Simulation summary

Task: estimate the SevenNet-l3i5 (machine-learned potential) result for LaYCo2Ge2Si4 (space group Amm2) (remark: without LO-TO splitting).
Answer: maximum zone-center phonon frequency (no LO-TO splitting) 424 cm-1